Re(0001) on Ta3N5(110) (pseudobrookite structure)
functional: r2SCAN+rVV10 with HSE06 band edges
electron barrier: 0.31 eV

lanthanum hexaboride deposited on zinc oxide (000-1)
functional: r2SCAN with HSE06 band edges
remark: this method failed its lab check
electron barrier: 0.48 eV
hole barrier: 2.02 eV

I4/mmm TaNi2(110) on Fd-3m Ge(111)
functional: r2SCAN+rVV10 with HSE06 band edges
remark: this method failed a lab check: a barrier's change between two metals on one substrate
electron barrier: 0.63 eV
hole barrier: 0.05 eV

Be on GaN(0001)
functional: r2SCAN with HSE06 band edges
remark: this method failed its lab check
electron barrier: 1.16 eV
hole barrier: 2.00 eV

ScIn3 deposited on InGaP2(001)
functional: r2SCAN with HSE06 band edges
remark: this method failed its lab check
electron barrier: 0.64 eV
hole barrier: 1.10 eV

Hf5Ga3 deposited on silicon(111)
functional: r2SCAN with HSE06 band edges
remark: this method failed its lab check
electron barrier: 0.44 eV
hole barrier: 0.68 eV

Ta2B on 6H-SiC(000-1)
functional: r2SCAN with HSE06 band edges
remark: this method failed its lab check
electron barrier: 1.13 eV
hole barrier: 1.78 eV

La3In deposited on Ga2AsSb(001)
functional: r2SCAN with HSE06 band edges
remark: this method failed its lab check
electron barrier: -0.20 eV
hole barrier: 0.62 eV

Zr5Ge3 on Si(111)
functional: r2SCAN with HSE06 band edges
electron barrier: 0.55 eV
hole barrier: 0.57 eV

osmium(0001) deposited on sodium oxide (111)
functional: r2SCAN+rVV10 with HSE06 band edges
electron barrier: 2.54 eV

cubic ErMg(100) on monoclinic lanthanum disilicate (011)
functional: r2SCAN+rVV10 with HSE06 band edges
remark: this method failed a lab check: a barrier's change between two metals on one substrate; 4f levels left out
electron barrier: 1.68 eV
hole barrier: 5.27 eV

substitutional Sb at the Al(001)/Ge(001) interface, on the Ge site, at a coverage of 1.55 × 10¹⁴ atoms cm⁻²
functional: DFT (r2SCAN)
remark: an idealized interface; this method failed its lab check
electron barrier: 0.14 eV
hole barrier: 0.21 eV

indium deposited on In2AsP(001)
functional: r2SCAN with HSE06 band edges
remark: this method failed a lab check: a barrier's change between two contacts on one III–V crystal; this method failed a lab check: a barrier's change between two nitrides or other such compounds on Si or Ge
electron barrier: 0.09 eV
hole barrier: 0.66 eV

cubic cobalt disilicide (111) on tetragonal copper aluminum diselenide (101)
functional: r2SCAN+rVV10 with HSE06 band edges
remark: this method failed a lab check: a barrier's change between two metals on one substrate
electron barrier: 1.10 eV
hole barrier: 1.21 eV

ScNi2Ga deposited on aluminum antimonide (110)
functional: r2SCAN with HSE06 band edges
remark: this method failed its lab check
electron barrier: 0.54 eV
hole barrier: 1.03 eV

Ti3Pd5 deposited on InGaP2(001)
functional: r2SCAN with HSE06 band edges
remark: this method failed its lab check
electron barrier: 0.72 eV
hole barrier: 1.01 eV